At the r²SCAN level, Cu (Fm-3m) (in tension along [100], other stresses relaxed) (remark: past the first instability in r2SCAN) shows a lateral strain in the [010] direction at 10% elongation of -3.2 %, a lateral strain in the [010] direction at 12.5% elongation of -3.8 %, a lateral strain in the [010] direction at 15% elongation of -4.3 %, a lateral strain in the [010] direction at 17.5% elongation of -4.6 %, a lateral strain in the [010] direction at 20% elongation of -5.0 % and a lateral strain in the [010] direction at 22.5% elongation of -5.3 %.
At the HSE level, a complex of N replacing O and interstitial H in baddeleyite (ZrO2) (charge -1, spin 1/2, on the O site with 3 Zr at a mean 2.09 Å, about C1 symmetry, nucleus: O with 4 Zr at 2.14 to 2.28 Å, 2.21 Å from the atom with the most spin) (remark: this charge is never the stable one) shows a principal component of A(¹⁷O) with the smallest absolute value of 5.88 MHz, a ¹⁷O A-tensor eigenvalue of intermediate magnitude of 8.31 MHz, a largest-magnitude principal value of the ¹⁷O hyperfine tensor of -9.20 MHz and a core-polarisation term of the isotropic ¹⁷O HFCC of 2.27 MHz.
At the RPBE//rev-vdW-DF2 level, NO on Al3Sc(111) with mixed Al/Sc termination (surface cell area 1.16 nm²) (remark: not checked against measurements; at best metastable in rev-vdW-DF2) shows a mean adsorption energy per adsorbate at 6.9 per nm² (negative values mean binding) of -1.92 eV.
According to LDA + Landauer transport, Mn at the (10-13)[1-210] symmetric tilt grain boundary in hcp Ru (substituting for Ru, 2.25 solute atoms per nm²) (remark: the same calculation in r2SCAN missed its lab check on pure metals' clean boundaries; the functionals differ widely on the added resistance; what a magnetic solute adds depends strongly on the functional; may not be converged) has an excess specific resistance relative to the clean boundary of 0.029 fΩ m², a specific resistance (resistance × area) of 0.348 fΩ m², a mean electron reflectivity of 37.9 % and an area-normalised Landauer conductance, G/A of 1.090 ×10¹⁵ S/m².
At the r2SCAN+rVV10//rev-vdW-DF2 level, the reaction Ta(CH3OH)N* → TaN* + CH3OH* on N-terminated ε-TaN(10-11) (remark: this method puts whole depositions too far uphill) shows a surface reaction energy ΔE, each adsorbate in its own cell of -0.08 eV.
In the lab, CoSi2 (Fm-3m) shows a work function of 4.4 eV. At the optB88-vdW//rev-vdW-DF2 level, the CoSi2 (331) surface (Fm-3m) (outer planes as cut: Si/Si/Co/Si at depths of 0.0/0.6/0.9/1.2 Å) (remark: not checked against measurements) shows an E_vac − EF of 5.3 eV.
At the ωB97M-V/C-PCM//B3LYP-D4 level, H2F3⁻ attack on Si(OH)3-OH in aqueous solution with Si–O bond cleavage (with 3 extra explicit water molecules and 1 M etchant, via an associative route) (remark: this method missed its lab check; the change with temperature is unreliable) shows a log10(k_Eyring/s⁻¹) per bond at 80 °C with 1 mol/L etchant of 3.8.
At the B3LYP-D4/C-PCM level, the first intermediate in the aqueous cleavage of the Si-Si bond of SiH2F-SiH3 (a cluster model of silicon) by F⁻ (3 further explicit waters, etchant at 1 mol/L, associative path; at this point: adduct) shows a silicon–silicon separation along the bond to the leaving group of 2.357 angstrom.
According to PBE0-D4//rev-vdW-DF2, solid Ga(C8H14NO)Cl2 (C8H14NO has SMILES CC([O-])=CC(C)=NC(C)C) (molecular crystal, space group P21/c, 4 formula units per primitive cell) (remark: the same calculation in rev-vdW-DF2 missed its lab check on differences between like compounds) has an energy of sublimation in the static-lattice approximation of 112.5 kJ/mol, an enthalpy of sublimation at 298 K, estimated as the static sublimation energy minus 2RT of 107.6 kJ/mol and a D4 term of the sublimation energy excluding zero-point and thermal effects of 102.0 kJ/mol.
At the HSE level, regular network O atom close to the interface of amorphous Al2O3 on amorphous InGaZnO4 (3.1 Å into the amorphous Al2O3 from interface 2, total charge +1, reaction: O-H → H on another O, sought towards the channel's middle) (remark: one path at one site in one model; may include a change elsewhere in the stack; not checked against measurements) shows a forward reaction barrier of 0.12 eV.
At the PBEsol at r2SCAN's lattice level, Si on C's site in 4H-SiC (P63mc) (4H polytype, charge 0, C3v symmetry, local vibrational mode: the highest of 2, mainly a stretch of Si-Si, in a phonon gap) (remark: its lab check passed, but had no case like this) shows a harmonic vibrational frequency of 659 cm^-1.
According to r2SCAN+rVV10, tetragonal P42/nmc ZrO2 with Ge substituting 6.25% of the cations (in-plane lattice fixed to the polar phase's (111) plane at -2% biaxial strain, most stable orientation of this phase, one Zr30Ge2O64 special quasirandom structure) (remark: not checked against measurements) has a tr(ε∞)/3 of 5.00.
At the r2SCAN+rVV10 level, CHF3 on the fully Si–H terminated Si(111) surface (molecular adsorption, coverage 0.87 nm⁻²) shows a Bader charge on the adsorbate (net, positive for electron loss) of -0.03 e and an adsorption-induced vacuum level shift of 0.38 eV.
According to scalar-relativistic MP2, a pair of neutral Rb and Te atoms in vacuum (CM-frame energies, classical scattering off the repulsive wall of the lowest electronic state found) (remark: not checked against measurements) has a transport cross section at 100 eV of 5.63 Å², a transport cross section at 300 eV of 3.42 Å², a transport cross section at 1000 eV of 1.86 Å² and a transport cross section at 3000 eV of 0.974 Å².
At the r²SCAN level, an O atom (bonded to 2 In and 2 Zn; 3.53 Å from the defect) at an O vacancy (charge +2; the missing O was bonded to 2 In and 2 Zn; nearest metals Zn at 2.2 Å, Zn at 2.4 Å, In at 2.5 Å, In at 2.7 Å and Ga at 2.9 Å) in amorphous In-Ga-Zn oxide (In:Ga:Zn = 2:1:1) (remark: such values missed their lab check; a learned potential made the glass; includes a lasting rearrangement of the glass) shows a ¹⁷O quadrupole coupling C_Q (eQV_zz/h) of -2.43 MHz and an asymmetry parameter η of the electric field gradient tensor of 0.76.
According to r²SCAN, an O atom (bonded to 2 In and 1 Ga; 2.92 Å from the defect) at an O vacancy holding one H (charge -1; as H on metal; the missing O was bonded to 2 In and 1 Ga; nearest metals Ga at 1.5 Å, In at 1.8 Å, In at 2.3 Å, Zn at 3.1 Å and Zn at 3.2 Å) in amorphous InGaZnO4 (cooled at 3 K/ps) (remark: such values missed their lab check; a learned potential made the glass; it may ionize in a larger cell; metals trap two of the electrons, and in HSE06 such forms are almost never as stable as charge +1) has a ¹⁷O quadrupole coupling C_Q (eQV_zz/h) of 4.02 MHz and an asymmetry parameter η of the electric field gradient tensor of 0.49.